DFT results

- AsGe8Mg16N31Sn8 (space group P1), point defect V_N: the study of a defect in DD-RSH-CAM (on r2SCAN's structures) defect's donor level by DD-RSH-CAM, below the conduction-band bottom 0.58 eV, defect's acceptor level by DD-RSH-CAM, above the valence-band top 2.67 eV, defect's deepest level by DD-RSH-CAM, from the nearer band edge 0.58 eV
- AlCl4Cu (space group I-4), point defect H_i: the study of a defect in DD-RSH-CAM (with r2SCAN's lattice and size correction) defect's donor level by DD-RSH-CAM, below the conduction-band bottom 4.41 eV, defect's acceptor level by DD-RSH-CAM, above the valence-band top 4.82 eV, defect's deepest level by DD-RSH-CAM, from the nearer band edge 3.27 eV, formation energy of interstitial H⁺ at the valence-band top, from H2 gas, by DD-RSH-CAM -1.36 eV
- monoclinic LaO4Ta, point defect V_O: the study of a defect in DD-RSH-CAM (with r2SCAN's lattice and size correction) defect's donor level by DD-RSH-CAM, below the conduction-band bottom 1.26 eV, defect's deepest level by DD-RSH-CAM, from the nearer band edge 1.52 eV
- BiMgO5P (space group P21/c), point defect Li_Mg: the study of a defect in DD-RSH-CAM (with r2SCAN's lattice and size correction) defect's donor level by DD-RSH-CAM, below the conduction-band bottom 5.13 eV, defect's acceptor level by DD-RSH-CAM, above the valence-band top 1.74 eV, defect's deepest level by DD-RSH-CAM, from the nearer band edge 1.74 eV
- S3ScY (space group Pnma), point defect Mg_Sc: the study of a defect in DD-RSH-CAM (with r2SCAN's lattice and size correction) defect's donor level by DD-RSH-CAM, below the conduction-band bottom 2.75 eV, defect's acceptor level by DD-RSH-CAM, above the valence-band top 0.34 eV, defect's deepest level by DD-RSH-CAM, from the nearer band edge 0.34 eV
- zinc-blende BeS (space group F-43m), point defect P_S: the study of a defect in DD-RSH-CAM (with r2SCAN's lattice and size correction) defect's donor level by DD-RSH-CAM, below the conduction-band bottom 3.97 eV, defect's acceptor level by DD-RSH-CAM, above the valence-band top 1.70 eV, defect's deepest level by DD-RSH-CAM, from the nearer band edge 1.70 eV
- F12HgLi2Sn2 (space group R-3), point defect Mg_Li: the study of a defect in DD-RSH-CAM (in r2SCAN+rVV10's lattice) defect's donor level by DD-RSH-CAM, below the conduction-band bottom 0.29 eV, defect's deepest level by DD-RSH-CAM, from the nearer band edge 0.29 eV
- SrSiO3 (space group P-1), N on O's site: the study of a defect in DD-RSH-CAM (with r2SCAN's lattice and size correction) defect's donor level by DD-RSH-CAM, below the conduction-band bottom 5.71 eV, defect's acceptor level by DD-RSH-CAM, above the valence-band top 4.32 eV, defect's deepest level by DD-RSH-CAM, from the nearer band edge 4.24 eV